Calculated properties

compound, symmetry, system, functional, remark, result
"α-Ga2O3:Mo (R-3c) with Mo_Ga on 6.25% of Ga sites, 2.6×10²¹ cm⁻³", -, "without spin-orbit coupling, periodic arrangement of neutral dopant atoms, undoped bulk r2SCAN cell dimensions", HSE06 on r2SCAN geometries, not checked against measurements, mean energy of the majority-spin Mo d level in the conduction band (above the valence band edge) 8.27 eV; bottom of the majority-spin Mo d level in the conduction band (above the valence band edge) 8.07 eV; top of the majority-spin Mo d level in the conduction band (above the valence band edge) 8.46 eV; filling of the majority-spin Mo d level in the conduction band 0.0 %; share on Mo of the majority-spin Mo d level in the conduction band 39 %
"germanium (111), monolayer hydrogen-terminated (one H per top Ge atom), after 0.8 H per nm² are replaced by bromine", -, surface area of 1.25 nm² per cell, HSE06//r2SCAN+rVV10, r2SCAN+rVV10 missed its lab check on level shifts, highest occupied level of the slab's upper half (relative to vacuum) -5.00 eV; lowest unoccupied level of the slab's upper half (relative to vacuum) -3.83 eV
complexation reaction [MoO4]²⁻ + C6H6O = [MoO3(C6H5O)(OH)]²⁻ in water, -, "ligand, in any protonation state: phenolate", ωB97M-V/SMD//B3LYP-D4 with 12 explicit outer waters, "not checked against measurements, and ωB97M-V/SMD's mean absolute error on binding constants is 2.5 log units", log10 of the equilibrium constant at 25 °C -5.6; standard Gibbs energy of reaction at 25 °C 31.7 kJ/mol
hydroxylated (-111) surface of monoclinic HfO2 with 2.3 terminal OH/nm² and 2.3 bridging OH/nm², -, "band of the Si-N stretch of N bonded to two C, Hf and Si (mixed with the symmetric Si-C stretch of CH3 bonded to Si; one mode per cell) at the reacting site after the step O-H* + SiMe2(NMe2)2 → O-SiMe2(NMe2)* + HNMe2, in-plane cell area of 1.3 nm²", rev-vdW-DF2, such values missed their lab check in r2SCAN+rVV10; the product may have lower forms, harmonic wavenumber 583 cm-1
low-density non-crystalline SiO2, -, "reaction Si-O + NH3 → Si-NH2 + H-O of one molecule with one Si-O bond, post-reaction structure for a 1.61 Å scissile bond chosen as representative, where the attacked silicon had 4 O ligands and the leaving oxygen bound 2 Si at 146° to the bond", r2SCAN+rVV10, the glass is a bond-switching model, Bader charge of the attacked Si 3.22 e; Bader charge of the leaving O -1.48 e; Bader charge of the molecule's N -1.64 e; Bader charge of the transferred H 0.68 e
the aqueous cleavage of the Ge-N bond of GeF3-NHGe(OH)3 (a cluster model of the oxidised surface of a nitride of Ge) by OH⁻, -, "3 further explicit waters, etchant at 1 mol/L, associative path", ωB97M-V/SMD//B3LYP-D4, this method missed its lab check, "Gibbs energy barrier at 25 °C (largest rise from the reactants or any minimum reached first) 44.5 kJ/mol; log10 of the Eyring rate per bond in s⁻¹ (25 °C, 1 mol/L of etchant) 5.0"
zinc-blende GaAs, F-43m, "Sn on Ga's site next to a vacancy of Ga, charge 0, spin 1, about Cs symmetry, nucleus: As with 3 Ga at 2.44 to 2.46 Å, 3.71 Å from the atom with the most spin, mean of 2 alike", PBEsol on HSE06 geometries, probably depends on the cell's size, net spin on the atom (in its Voronoi cell) 0.230 electrons
atomic H adsorbed on Ru(0001) precovered with 1.9 (MeCp) per nm², -, 1.59 nm² cell, rev-vdW-DF2, -, shortest bond from adsorbate H to surface Ru 1.90 Å
glassy GeSe2, -, "reaction Se-Se + CH3OH → Se-OCH3 + H-Se of one molecule with one Se-Se bond, representative 2.34 Å Se–Se bond, attacked Se with 1 Se + 1 Ge neighbours, leaving Se with 1 Se + 1 Ge at 98° to the bond", r2SCAN on r2SCAN+rVV10 geometries, the same calculation in r2SCAN+rVV10 missed its lab check on reaction energies; a learned potential made the glass; counted from a lower form of the glass, "reaction energy (from the free gas and the empty glass, negative if favourable) 1.36 eV"
beta-Ga2O3, C2/m, "vacancy of Ga next to interstitial H, on the Ga site with 4 O neighbours at a mean 1.84 Å, net spin 1 μB at charge -1 and 0 μB at charge -2, in a metastable form at charge -2", DD-r2SCAN + one-dimensional multiphonon theory with HSE06 coupling, "the host also self-traps holes; from an extrapolated curve; other routes probably dominate; such values missed their lab check badly, and real capture can be far faster", direct multiphonon capture cross-section at 300 K (hole capture at charge -2) 1.4e-19 cm²
"otherwise clean Si(001)-2×1, strained by +1.5% in its plane", -, "reaction SiH2Cl* → SiHCl* + H* (decomposition of an adsorbed fragment; the group's H moves to a surface Si atom that is two bonds from its site) at the two atoms of one dimer (Si-SiH2Cl and Si-Cl), 2.44 nm² cell", transition-state theory on HSE06-D3(BJ)//r2SCAN+rVV10, r2SCAN+rVV10 missed its lab check on barriers; a bare dimer is flat rather than buckled in some state; a spin crossing wasn't calculated; on this stretched face a flat dimer may be lower; the reference surface relaxed to a lower form, log10 of the rate constant of crossing the barrier in s⁻¹ (400 °C) 5.5; log10 of the rate constant of crossing the barrier in s⁻¹ (600 °C) 7.2; log10 of the rate constant of crossing the barrier in s⁻¹ (800 °C) 8.3; log10 of the rate constant of crossing the barrier in s⁻¹ (1000 °C) 9.1
3C-silicon carbide, -, "diffusion of interstitial Zr, path: the lowest for long-range travel, charge +2", r²SCAN, a change of spin could lower the barrier; a doubtful electronic state; not checked against measurements, migration barrier 1.69 eV
a Si vacancy near the interface of SiO2 on Si0.5Ge0.5(001) strained to Si, -, "4.9 Å into the Si0.5Ge0.5 from interface 1, at a site bonded to 2 Ge + 2 Si", HISS, one site in one model; shallow levels aren't counted; a nearby site is lower; a lower state of another sort isn't counted; a broken-symmetry spin state, stable charge with the Fermi level at the VBM of Si0.5Ge0.5 0.00 e; stable charge with the Fermi level at the CBM of Si0.5Ge0.5 -2 e
Si3Ge (P-4m2) with Zn on 6.25% of the Ge sites (7.5×10²⁰ cm⁻³), -, "ordered alloy, periodic array of neutral dopants, at the undoped r2SCAN lattice, no spin-orbit coupling", TASK on r2SCAN geometries, not checked against measurements, Fermi level below the valence band edge (undoped host with as many holes in rigid bands) 0.479 eV; density of states at the Fermi level (undoped host with as many holes in rigid bands) 5.3e+21 per eV per cm³
MgO(111) surface carrying 13.1 bridging OH groups per nm², -, "loss peak (mostly the O-H stretch of OH bonded to three Mg) in the infrared difference spectrum (after less before, reacting groups only, field normal to the surface, 20 cm-1 line width) of the step O-H* + Hf(NMe2)4 → O-Hf(NMe2)3* + HNMe2, in-plane cell area of 0.9 nm²", r2SCAN+rVV10, such values missed their lab check in r2SCAN+rVV10; the product may have lower forms, harmonic wavenumber 3911 cm-1
wurtzite AlN, P63mc, "vanadium (V, which isn't a vacancy) on Al's site, net spin 0 μB at charge +2 and 1 μB at charge +1", DD-r2SCAN + one-dimensional multiphonon theory with HSE06 coupling, "other routes probably dominate; such values missed their lab check badly, and real capture can be far faster", direct multiphonon capture cross-section at 300 K (hole capture at charge +1) 7.6e-24 cm²
formation of [Co(CH2N5)(CH3N5)(OH)(H2O)3]⁺ from [Co(CH2N5)(H2O)5]²⁺ and CH2N5⁻ with release of H2O in aqueous solution, -, "ligand, in any protonation state: 5-aminotetrazolate", PBE0-D3(BJ)/SMD//B3LYP-D4 with 12 explicit outer waters, "the same calculation in ωB97M-V/SMD missed its lab check; the method's mean absolute error on like measurements is 3.3 log units; a ligand is largely a radical, so the oxidation state is only formal", log10 of the binding constant at 25 °C 1.0
cubic molybdenum (Mo), Im-3m, "(100) cleavage through a layer of substitutional In on Mo sites, In areal density 2.52 nm⁻², i.e. 1 per 4 in-plane primitive cells, uncharged cell, interlayer spacing 1.58 Å at the cut", RPBE on rescaled r2SCAN geometries, the same calculation in r2SCAN missed its lab check; may be of another magnetic state, "change in the relaxed work of separation per In atom (its segregation energy from the crystal to the new surface, negative if it embrittles) -2.94 eV; relative change in the relaxed work of separation (from the pure crystal's) -19.6 %"
a-In–Ga–Zn–O with cation ratio In:Ga:Zn = 5:1:3, -, "O atom (bonded to 2 In and 2 Zn; 3.45 Å from the defect) at an O vacancy with one H 3.8 Å away (charge -1; as H on metal; the missing O was bonded to 1 Ga and 2 Zn; the metals nearest to the vacant site are In at 1.6 Å, In at 1.8 Å, Zn at 1.9 Å, Zn at 3.5 Å and In at 3.6 Å)", LAK on r2SCAN geometries, "such values missed their lab check; a learned potential made the glass; it may ionize in a larger cell; metals trap two of the electrons, and in HSE06 such forms are almost never as stable as charge +1", quadrupole coupling C_Q of ¹⁷O -2.42 MHz
theta-alumina, C2/m, "Si–Hf defect pair (Si_Al–Hf_Al), charge +1, spin 1/2, on the Al site with 4 O at a mean 1.77 Å and the Al site with 6 O at a mean 1.93 Å, about Cs symmetry, nucleus: O with 2 Al at 1.76 to 1.81 Å and 1 Hf at 2.04 Å, 2.04 Å from the atom with the most spin, mean of 2 alike", r2SCAN on HSE06 geometries, this charge is never the stable one; in a test radical the isotropic part was over 25% off the all-electron value, isotropic ¹⁷O hyperfine coupling a -35.5 MHz; axial ¹⁷O hyperfine coupling b (A∥ = a + 2b) -8.34 MHz
C-type yttrium oxide, -, "Ge–Ge defect pair (Ge_Y–Ge_Y), charge 0, on the Y site with 6 O at 2.25 to 2.33 Å and the Y site with 6 O at 2.28 Å, atom: O with 1 Ge at 1.77 Å and 2 Y at 2.38 to 2.47 Å, 1.8 Å from the defect", PBEsol ΔSCF on r2SCAN geometries, such values missed their lab check, core-level O 1s binding-energy shift (relative to the perfect crystal) 0.44 eV
RuSi, Pm-3m, "Cu migration by the vacancy mechanism, on Si's site, paired with a vacancy of Si", r²SCAN, not checked against measurements; activation energies built on it missed their lab check, migration barrier (in all three dimensions) 2.24 eV; top of the highest hop in which the guest moves (above the lowest guest-vacancy pair) 2.24 eV
bixbyite indium oxide, -, "Mo–Mg defect pair (Mo_In–Mg_In), charge +1, spin 1/2, on the In site with 6 O at a mean 2.18 Å and the In site with 6 O at a mean 2.19 Å, about C1 symmetry, nucleus: O with 1 Mo at 1.97 Å and 3 In at 2.27 to 2.36 Å, 1.97 Å from the atom with the most spin", HSE06, -, principal ¹⁷O hyperfine value (smallest in size) 2.56 MHz; principal ¹⁷O hyperfine value (middle in size) 4.80 MHz; principal ¹⁷O hyperfine value (largest in size) -16.4 MHz; core-polarization part of the isotropic ¹⁷O hyperfine coupling 3.17 MHz
rhombohedral indium gallium zinc oxide (ZnInGaO4), R3m, Ba-on-In substitution (Ba_In), r2SCAN with HSE06 band edges + a polaron self-interaction correction, a charge may not be stable; the host's gap may be too narrow; the carriers probably lie mostly on the host's atoms; this method missed its lab check, transition level above valence band (+1/0) 0.59 eV; transition level below conduction band (+1/0) 2.44 eV